[r²SCAN] AuTi4AsN2 in P-6m2: near-Fermi-level density of states (DOS, window half-width ≈ 0.2 eV) = 0.424 states/eV per atom
[MS-B86bl] Zn2CdTe3 in Cmc21 (remark: doubtful: it includes the strain energy of another functional's geometry): ΔHf = -0.43 eV per atom
[CHGNet 0.3.0 (machine-learned potential)] barium tin vanadium oxide (BaSnV2O8) in P-3m1: lowest zone-centre optic mode frequency (negative when imaginary) = -50.85 1/cm
[optB88-vdW] PdIrGe2Si2 in R-3m (remark: doubtful: it includes the strain energy of another functional's geometry): ΔHf = -0.12 eV per atom
[revTPSS] HfZrNi2Au in Cmmm, +2% biaxial strain in the (001) plane (remark: doubtful): near-Fermi-level density of states (DOS, window half-width ≈ 0.2 eV) = 0.606 states/eV per atom
[SevenNet-0 (machine-learned potential)] Mg6Cd2S5Te3 in P3m1, (0001)-plane biaxial strain: +1%: energy relative to the unstrained structure = 1.306 meV/atom, direction-averaged in-plane stress σip (positive for tension) = 0.749 GPa
[PBEsol] Fe9Al2In intermetallic in P-3m1: polycrystalline transverse sound velocity = 2.775 km/s, Debye temperature from elastic wave velocities = 403.6 K
[B3PW91] NdLa3Te4Cl4 in Pmm2: computed band gap = 1.47 eV
[SevenNet-l3i5 (machine-learned potential)] AuPF6 in Fm-3m: lowest zone-centre optic mode frequency (negative when imaginary) = -52.84 1/cm
[PET-OMat-S (machine-learned potential)] Mg2FeCu3 intermetallic in R-3m (remark: not the ground state): Hill-averaged shear modulus GH = 38.55 GPa, E_VRH = 101.0 GPa, C11 = 144.1 GPa, C12 = 56.23 GPa, C13 = 60.69 GPa, C33 = 158.7 GPa
[r²SCAN] Au5Zn intermetallic in P-62m: volume = 17.0 Å3/atom
[PBEsol] ordered Cd0.625Hg0.375S in P3m1, P3m1-type order, 38% pairs of dissimilar atoms: volume = 25.0 Å3/atom
[PBEsol] magnesium cadmium zinc oxide (MgCd2Zn2O5) in Cm: unit-cell edge length a = 11.09 Å, lattice constant b = 3.336 Å, lattice parameter c = 8.272 Å, mass per unit volume = 5.723 g/cm3, avg. NN distance rNN = 2.010 Å, lattice angle β of the conventional cell = 119.3 deg
[HSE06] kesterite-type copper zinc tin selenide, (110)-plane biaxial strain: +1.5%: computed band gap = 0.70 eV; vs expt.: unstrained Cu2ZnSnSe4 (kesterite, I-4): band gap = 1.0 eV (approximate value)
[PET-OMat-S (machine-learned potential)] ZrNb2Si2C5 in P3m1, P3m1 order with 30% unlike pairs: ΔHf = 0.04 eV per atom
[PBEsol] lithium calcium hydride (LiCaH3) in Pm-3m: Voigt-Reuss-Hill Poisson ratio ν_VRH = 0.093, longitudinal acoustic velocity (polycrystalline average) = 8.338 km/s, polycrystalline transverse sound velocity = 5.587 km/s, Debye temperature from elastic wave velocities = 868.7 K
[r²SCAN] Y5AsSe4 in Immm: ΔHf = -2.02 eV per atom
[PBEsol] cesium silver gold selenide (CsAgAu2Se2) in C2/m, (001)-plane biaxial strain: -0.8% (remark: doubtful): CBM effective mass = 0.41 mₑ
[PBEsol] Pb8S5SeTe2 in P2/m: volume = 27.8 Å3/atom
[PBEsol] GaAl5As6 in Pmm2, +2.4% biaxial strain in the (001) plane, other dimensions held (remark: without LO-TO splitting): highest Γ-point phonon frequency = 357 1/cm
[PBEsol] scheelite-type YVO4 in I41/a, -1.5% uniaxial strain along [001]: energy relative to the unstrained structure = 1.476 meV/atom, applied uniaxial stress (σ > 0 for tension) = -2.585 GPa
[TPSS] ordered Hf0.5Zr0.5C in P4/mmm: near-Fermi-level density of states (DOS, window half-width ≈ 0.2 eV) = 0.140 states/eV per atom
[rVV10] C8H9NOS in P-1, external pressure of 1.5 GPa: reciprocal of the direction-averaged inverse hole effective mass = 2.384 mₑ
[HSE06] cesium iron oxide (Cs3FeO4) in I4/mmm: unit-cell edge length a = 6.738 Å, lattice parameter c = 8.234 Å, mass per unit volume = 4.607 g/cm3, avg. NN distance rNN = 2.286 Å